| formula | symmetry | system | experiment | method | remark | result |
|---|---|---|---|---|---|---|
| rhombohedral FeCo | R-3m | on the lattice of FePt | unstrained FeCo (Pm-3m): ordered moment = 2.9 μB (for Fe) | r2SCAN | - | density of states within about 0.2 eV of the Fermi level 0.782 states/eV per atom; mean Fermi velocity 3.584 10⁵ m/s; spin polarisation near the Fermi level -64.51 %; largest spin moment on one atom 3.150 μB |
| CoCuSn | I4mm | at 8 GPa | - | LDA | - | density of states within about 0.2 eV of the Fermi level 0.703 states/eV per atom; mean Fermi velocity 3.529 10⁵ m/s; spin polarisation near the Fermi level -28.51 %; largest spin moment on one atom 0.591 μB |
| La2AgHg | Fm-3m | - | - | PBEsol | doubtful | density of states within about 0.2 eV of the Fermi level 1.164 states/eV per atom |
| Hf3SSeTe4 | P3m1 | +0.8% biaxial strain in the (0001) plane | - | HSE06+D3(BJ) | - | density of states within about 0.2 eV of the Fermi level 0.075 states/eV per atom |
| tetragonal Sc4Zr2Al2SiC | I4/mmm | - | - | MGGAC | - | density of states within about 0.2 eV of the Fermi level 0.430 states/eV per atom |
| cubic RuIr7 | Fm-3m | - | - | vdW-DF3-opt1 | - | density of states within about 0.2 eV of the Fermi level 0.976 states/eV per atom |
| bcc Fe | Im-3m | +3% biaxial strain in the (110) plane | unstrained Fe (bcc, Im-3m): ordered moment = 2.2 μB (for Fe, 0 K, neutron diffraction) | OFR2 | - | density of states within about 0.2 eV of the Fermi level 0.901 states/eV per atom; mean Fermi velocity 4.014 10⁵ m/s; spin polarisation near the Fermi level 36.93 %; largest spin moment on one atom 2.249 μB; energy relative to the unstrained cell 18.48 meV/atom; mean in-plane stress, positive in tension 8.484 GPa |
| CsKUBr6 | F-43m | +1.5% biaxial strain in the (111) plane | - | r2SCAN-L | doubtful: the cells may be in different spin or electronic states, so their differences needn't come from the stated change | density of states within about 0.2 eV of the Fermi level 0.632 states/eV per atom; largest spin moment on one atom 2.082 μB |
| rhombohedral Fe3Ge2 | R-3m | spins up-up-down | - | r2SCAN | - | density of states within about 0.2 eV of the Fermi level 0.654 states/eV per atom; spin polarisation near the Fermi level -8.62 %; largest spin moment on one atom 2.482 μB |
| orthorhombic NiAg3Cu4 | Pmm2 | - | - | PBEsol | - | density of states within about 0.2 eV of the Fermi level 0.312 states/eV per atom |
| rhombohedral Si3Ge6C | R3m | +2% uniaxial strain along [0001] | - | LDA | - | density of states within about 0.2 eV of the Fermi level 0.064 states/eV per atom |
| tetragonal TaSbRh6 | P4/mmm | -1.2% uniaxial strain along [110] | - | r2SCAN | - | density of states within about 0.2 eV of the Fermi level 0.565 states/eV per atom; energy relative to the unstrained cell 2.498 meV/atom; uniaxial stress, positive in tension -4.661 GPa |
| trigonal MoIrCuAl5 | P3m1 | - | - | HSE06 | - | density of states within about 0.2 eV of the Fermi level 0.386 states/eV per atom |
| L10 VRh | - | +2% uniaxial strain along [100] | - | r2SCAN | - | density of states within about 0.2 eV of the Fermi level 1.071 states/eV per atom; mean Fermi velocity 4.370 10⁵ m/s; energy relative to the unstrained cell 5.258 meV/atom; uniaxial stress, positive in tension 6.270 GPa |
| hexagonal Zr2InN | P6_3/mmc | +2.25% shear strain between [0001] and [1-100] | - | MS-B86bl | - | density of states within about 0.2 eV of the Fermi level 0.405 states/eV per atom |
| half-Heusler ErNiSb | - | - | - | MS1 | - | density of states within about 0.2 eV of the Fermi level 1.770 states/eV per atom; mean Fermi velocity 0.188 10⁵ m/s; spin polarisation near the Fermi level -98.83 %; largest spin moment on one atom 2.849 μB |
| trigonal BaPdPO6 | P312 | - | - | BLYP | doubtful: the average over energy may be far from the value at the Fermi level itself, and can even change the other way | density of states within about 0.2 eV of the Fermi level 0.595 states/eV per atom |
| trigonal Y3PtLi2 | P-3m1 | on the lattice of Y3PtZn2 | - | vdW-DF | - | density of states within about 0.2 eV of the Fermi level 0.656 states/eV per atom |
| hexagonal Hf2InO | P6_3/mmc | - | - | HSE06 | - | density of states within about 0.2 eV of the Fermi level 0.416 states/eV per atom |
| tetragonal Ru2Al3 | I4/mmm | +1.5% uniaxial strain along [100] | - | LDA | doubtful: the average over energy may be far from the value at the Fermi level itself, and can even change the other way | density of states within about 0.2 eV of the Fermi level 0.259 states/eV per atom |
| monoclinic MnPd2Co3 | C2/m | - | - | r2SCAN+rVV10 | - | density of states within about 0.2 eV of the Fermi level 0.695 states/eV per atom; spin polarisation near the Fermi level -59.80 %; largest spin moment on one atom 3.834 μB |
| L10 TiRh | - | +1.5% uniaxial strain along [001] | - | rSCAN | doubtful: the average over energy may be far from the value at the Fermi level itself, and can even change the other way | density of states within about 0.2 eV of the Fermi level 1.175 states/eV per atom |
| rhombohedral Sr2ZnGa | R3m | - | - | MS-B86bl | - | density of states within about 0.2 eV of the Fermi level 0.903 states/eV per atom; mean Fermi velocity 3.428 10⁵ m/s |
| tetragonal ZnGeTe2 | P4/mmm | - | - | LDA | - | density of states within about 0.2 eV of the Fermi level 0.333 states/eV per atom; mean Fermi velocity 4.766 10⁵ m/s |
| Sr2CoPd3Ga4 | P-4m2 | - | - | LDA | - | density of states within about 0.2 eV of the Fermi level 0.622 states/eV per atom; spin polarisation near the Fermi level 4.09 %; largest spin moment on one atom 0.514 μB |
| γ-TiCu | - | - | - | LDA | - | density of states within about 0.2 eV of the Fermi level 0.583 states/eV per atom; mean Fermi velocity 4.057 10⁵ m/s |
| monoclinic Hf3Se4Te2 | C2/m | at 1 GPa | - | rev-vdW-DF2 | - | density of states within about 0.2 eV of the Fermi level 0.166 states/eV per atom |
| orthorhombic LaRuIrAsP | C222 | - | - | r2SCAN | - | density of states within about 0.2 eV of the Fermi level 0.407 states/eV per atom |
| trigonal Hf3TaP4 | P3m1 | on the lattice of Hf3ZrP4 | - | BEEF-vdW | - | density of states within about 0.2 eV of the Fermi level 0.362 states/eV per atom |
| rhombohedral RuPt2AgCu4 | R-3m | +1% biaxial strain in the (11-20) plane | - | r2SCAN | - | density of states within about 0.2 eV of the Fermi level 0.497 states/eV per atom; spin polarisation near the Fermi level -56.99 %; largest spin moment on one atom 1.750 μB |
| HfFeIr2 | P4/mmm | - | - | LDA | - | density of states within about 0.2 eV of the Fermi level 1.052 states/eV per atom; mean Fermi velocity 3.631 10⁵ m/s; spin polarisation near the Fermi level -45.79 %; largest spin moment on one atom 1.496 μB |
| trigonal Rh3NiGa2 | P-3m1 | -2% uniaxial strain along [1-100] | - | PBEsol | - | density of states within about 0.2 eV of the Fermi level 0.906 states/eV per atom; spin polarisation near the Fermi level -23.87 %; largest spin moment on one atom 0.494 μB; energy relative to the unstrained cell 3.315 meV/atom; uniaxial stress, positive in tension -4.233 GPa |